Calculated properties

ordered In0.4Ga0.4Al0.2As0.6Sb0.4 (Cm, monoclinic) was studied in hybrid DFT (HSE06) (remark: doubtful: it includes the strain energy of another functional's geometry), where its E_mix (ref. Ga4AlAs3Sb2 and In4AlAs3Sb2, both R3m) equals 9.764 meV per atom.

The (0001) face of Cs2TaBr6 (P-3m1, trigonal) (6.3 Å film) was studied in MS0, where its mean density of states in a window of roughly ±0.2 eV centred on EF equals 1.331 states/eV per atom.